{"compound": "an isolated pair of neutral Pd and Pt atoms", "system": "lowest electronic state found, spin-unrestricted", "method": "scalar-relativistic ωB97M-V", "remark": "unlike r2SCAN's", "N_α − N_β at R = 0.45 Å": 2}
{"compound": "gas-phase ligand exchange ScCp2Cl + AlH3 → ScHCp2 + AlH2Cl", "method": "collision-limit rate theory on ωB97M-V//ωB97X-D3(BJ)", "remark": "not checked against measurements; no saddle was found, and the real rate may be far lower; the pair may be trapped as a complex", "upper bound on log10 k_HPL at 100 °C (k in cm³/molecule/s)": -15.9, "upper bound on log10 k_HPL at 200 °C (k in cm³/molecule/s)": -14.3, "upper bound on log10 k_HPL at 300 °C (k in cm³/molecule/s)": -13.3, "upper bound on log10 k_HPL at 400 °C (k in cm³/molecule/s)": -12.6}
{"compound": "gas-phase reaction BiH2(iPr) → BiH + C3H8", "method": "ωB97M-V//PBE0-D3(BJ)", "remark": "not checked against measurements; the products need a change of spin", "enthalpy of activation at 298 K (one step) [kJ mol⁻¹]": 144.6, "single-step barrier height in Gibbs free energy at 298 K and 1 bar [kJ mol⁻¹]": 144, "single-step barrier height in Gibbs free energy at 500 K and 1 bar [kJ mol⁻¹]": 144, "single-step barrier height in Gibbs free energy at 700 K and 1 bar [kJ mol⁻¹]": 144}
{"compound": "clean Ru(0001)", "system": "surface Ru atom (bonded to 9 Ru, and to O of the adsorbate; level with the adsorbate-free surface's top heavy atom; one of 3 alike) beside the adsorbed product of the step H2O → OH* + H* (H2O dissociates at a bond to H), surface coverage 0.99 nm⁻²", "method": "r²SCAN on r²SCAN+rVV10 geometries", "remark": "the product may have lower forms", "ground-state partial charge on Ru from Bader analysis [e]": 0.13, "Ru Bader charge (core-hole state, incl. hole charge) [e]": -0.15}